Calculated properties

r²SCAN+rVV10 run on film of I4/mmm In(101) on P-3m1 HfS2(0001) finished: minimum interfacial distance = 2.97 Å, dipole potential step across the interface = -1.29 eV
r²SCAN+rVV10 run on film of P21/m MoTe2(001) on I41/amd YPO4(100) finished: minimum interfacial distance = 3.32 Å, dipole potential step across the interface = -0.453 eV
r²SCAN+rVV10 run on film of P63mc GaN(10-10) on P6322 CaTa4O11(10-12) finished: minimum interfacial distance = 1.93 Å
r²SCAN+rVV10 run on film of P63/mmc Ti2GaC(0001) on Pnma MoO3(100) finished: minimum interfacial distance = 1.95 Å, dipole potential step across the interface = -1.73 eV
r²SCAN+rVV10 run on film of P63/mmc Ti(10-11) on Fm-3m MgS(100), coincidence cell 2 finished: minimum interfacial distance = 2.58 Å, dipole potential step across the interface = 1.92 eV
r²SCAN+rVV10 run on film of Fm-3m VN(100) on I-42d AgInTe2(001) finished: minimum interfacial distance = 2.85 Å, dipole potential step across the interface = -1.97 eV
r²SCAN+rVV10 run on film of I4/m Ti5Se4(100) on P42/mnm ZnSb2O6(101) finished: minimum interfacial distance = 1.71 Å, dipole potential step across the interface = -2.51 eV
r²SCAN+rVV10 run on film of P6222 CrSi2(10-10) on R3m GeTe(11-20) finished: minimum interfacial distance = 2.45 Å